| Formula | Space group | Case | Functional | Result |
|---|---|---|---|---|
| YLa$_{3}$O | No. 221 | - | r2SCAN+rVV10 | Im ε$_{inter}$ at ħω = 3 eV 8.4; Im ε$_{inter}$ at ħω = 5 eV 3.2 |
| FrSbO(OH)4 | P-1 | - | HSE06 | calculated band-gap energy 5.2 eV |
| BiNb$_{2}$Ti | No. 63 | - | r²SCAN | principal EFG component V$_{zz}$ at the Ti site 1.12 ×10²¹ V/m²; electric field gradient asymmetry η at the titanium nucleus 0.54; unsigned quadrupole coupling constant (QCC) of Ti 6.69 MHz; highest Ti NQR frequency 1.39 MHz; principal EFG component V$_{zz}$ at the Bi site 7.78 ×10²¹ V/m²; electric field gradient asymmetry η at the bismuth nucleus 0.82 |
| In$_{5}$Pt$_{2}$La | No. 71 | - | r²SCAN | Im ε$_{inter}$ at ħω = 3 eV 13; Im ε$_{inter}$ at ħω = 5 eV 7.1 |
| PuHg$_{3}$O$_{2}$F$_{6}$ | No. 65 | - | r2SCAN+rVV10 | magnetization 0.26 T |
| SrAu8Bi3 | R3m | - | r²SCAN | principal EFG component V$_{zz}$ at the Sr site -0.41 ×10²¹ V/m²; electric field gradient asymmetry η at the strontium nucleus 0.00; unsigned quadrupole coupling constant (QCC) of Sr 3.00 MHz; highest Sr NQR frequency 0.500 MHz |
| Au$_{8}$CuPt$_{2}$ | No. 12 | - | r²SCAN | formation energy 0.0 eV atom⁻¹ |
| ordered ZrSb$_{0.5}$P$_{0.5}$ | No. 194 | - | r²SCAN | C$_{11}$ 185 GPa; C$_{12}$ 75.1 GPa; C$_{13}$ 90.4 GPa; C$_{33}$ 207 GPa; C$_{44}$ 112 GPa |
| Zr3Pd2PtIn3 | P-62m | - | r²SCAN | bandgap calculated with spin–orbit coupling (SOC) 0.00 eV |
| C10H10N4O2S2 | P-1 | - | r2SCAN+rVV10 | E_above_hull 277 meV atom⁻¹; E$_{coh}$ per atom 4.79 eV atom⁻¹; crystal density 1.59 g/cm3 |
| IrLaSrO$_{6}$ | No. 163 | - | r²SCAN | 5d orbital population per La atom (occupied states) 1.1; centre of gravity of the occupied La 5d states with respect to the Fermi energy -3.28 eV; 4f orbital population per La atom (occupied states) 0.3; centre of gravity of the occupied La 4f states with respect to the Fermi energy -2.05 eV; 5d orbital population per Ir atom (occupied states) 5.8; centre of gravity of the occupied Ir 5d states with respect to the Fermi energy -5.75 eV |
| Ir$_{2}$Ca$_{3}$Si$_{3}$ | No. 62 | - | r²SCAN | nearest-neighbour bond length d(Ir–Si) 2.33 Å; nearest-neighbour bond length d(Ca–Si) 2.92 Å |
| PdNiAg$_{2}$F$_{6}$ | No. 2 | - | r2SCAN+U | C$_{24}$ 4.4 GPa; C$_{25}$ 0.9 GPa; C$_{26}$ -12.0 GPa; C$_{34}$ 4.0 GPa; C$_{35}$ 16.6 GPa; C$_{36}$ -1.6 GPa |
| Cs3ScPu2Te6 | C2/m | - | r2SCAN+rVV10 | centroid of the occupied Pu 5f PDOS (E$_{VBM}$ = 0) -0.77 eV; 5s orbital population per Te atom (occupied states) 1.7; centroid of the occupied Te 5s PDOS (E$_{VBM}$ = 0) -10.48 eV; 5p orbital population per Te atom (occupied states) 4.7; centroid of the occupied Te 5p PDOS (E$_{VBM}$ = 0) -1.95 eV |
| monoclinic Bi$_{2}$Rh | - | - | r²SCAN | real relative permittivity (n² − k²) at 633 nm 11; imaginary dielectric function ε$_{2}$(633 nm) 30 |
| Zr4GeTe5 | C2/m | - | r2SCAN+rVV10 | volume-normalized absorption cross section of a small nanosphere in water (400–700 nm) 16 μm²/μm³; volume-normalized absorption cross section of a small nanosphere in water (700–1350 nm) 5.9 μm²/μm³ |
| CrMnI$_{4}$ | No. 12 | - | r2SCAN+U+rVV10 | ⟨q$_{Bader}$⟩(Mn) 1.21 e; ⟨q$_{Bader}$⟩(Cr) 1.13 e; ⟨q$_{Bader}$⟩(I) -0.59 e |
| Sc5Pd4Ga | P4/mmm | - | r²SCAN | maximum ρλ over the transport axes 14.9 ×10⁻¹⁶ Ω m² |
| BaZnAs2 | Cmcm | - | r2SCAN+rVV10 | unsigned quadrupole coupling constant (QCC) of Zn 0.947 MHz; highest Zn NQR frequency 0.260 MHz |
| Ta3Sn | P4/mmm | - | r²SCAN | mean Bader basin volume V$_{Bader}$ of Ta 17.7 Å^3; mean Bader basin volume V$_{Bader}$ of Sn 21.0 Å^3 |
| trigonal LaSc$_{3}$B$_{4}$O$_{12}$ | - | - | r²SCAN | C$_{11}$ 295 GPa; C$_{12}$ 160 GPa; C$_{13}$ 106 GPa; C$_{33}$ 180 GPa; C$_{44}$ 44.9 GPa; C$_{14}$ 33.9 GPa |
| C$_{14}$H$_{12}$ClIN$_{2}$O$_{4}$ | No. 2 | - | r2SCAN+rVV10 | nearest-neighbour bond length d(C–H) 1.08 Å; nearest-neighbour bond length d(C–O) 1.21 Å; nearest-neighbour bond length d(C–N) 1.33 Å; N–N nearest-neighbor distance 1.34 Å; C–C nearest-neighbor distance 1.39 Å; nearest-neighbour bond length d(C–Cl) 1.73 Å |
| NbPd6Ag | P4/mmm | - | r²SCAN | bulk modulus 179 GPa |
| VTa$_{5}$Sb$_{2}$ | No. 115 | - | r²SCAN | principal EFG component V$_{zz}$ at the V site -3.85 ×10²¹ V/m²; electric field gradient asymmetry η at the vanadium nucleus 0.00; unsigned quadrupole coupling constant (QCC) of V 4.84 MHz; highest V NQR frequency 1.04 MHz; principal EFG component V$_{zz}$ at the Sb site 2.19 ×10²¹ V/m²; electric field gradient asymmetry η at the antimony nucleus 0.94 |
| RuGd$_{3}$ | No. 62 | 155Gd Mössbauer parameters | r²SCAN | average isomer shift relative to the SmPd$_{3}$ source 0.02 mm/s |
| Al$_{8}$GaAu$_{4}$Sr | No. 99 | - | r²SCAN | C$_{11}$ 165 GPa; C$_{12}$ 52.6 GPa; C$_{13}$ 77.9 GPa; C$_{33}$ 146 GPa; C$_{44}$ 52.4 GPa; C$_{66}$ 33.1 GPa |
| RuCa$_{2}$P$_{4}$ | No. 14 | - | r²SCAN | C$_{44}$ 65.5 GPa; C$_{55}$ 36.1 GPa; C$_{66}$ 37.9 GPa; C$_{15}$ 2.9 GPa; C$_{25}$ -3.9 GPa; C$_{35}$ -0.7 GPa |
| VMgCs$_{2}$Cl$_{6}$ | No. 164 | - | r2SCAN+U+rVV10 | mean Bader basin volume V$_{Bader}$ of Cs 36.6 Å^3; mean Bader basin volume V$_{Bader}$ of Mg 5.3 Å^3; mean Bader basin volume V$_{Bader}$ of V 11.1 Å^3; mean Bader basin volume V$_{Bader}$ of Cl 30.5 Å^3 |
| tetragonal Cl4FK2Ti | #123 | - | r2SCAN+U+rVV10 | E_above_hull 0.0 meV atom⁻¹; crystal density 2.32 g/cm3 |
| IrYbSr$_{3}$O$_{6}$ | No. 167 | - | r²SCAN | magnetic moment per atom 0.0 μB/atom |
| Na2CaPbBr6 | R3 | - | r2SCAN+rVV10 | 6s orbital population per Pb atom (occupied states) 2.0; centroid of the occupied Pb 6s PDOS (E$_{VBM}$ = 0) -6.17 eV; 6p orbital population per Pb atom (occupied states) 1.3; 4p orbital population per Br atom (occupied states) 5.6; centroid of the occupied Br 4p PDOS (E$_{VBM}$ = 0) -1.37 eV |
| Ca2Fe3O8 | P-1 | - | GW (G₀W₀@r2SCAN) | calculated band-gap energy 2.0 eV |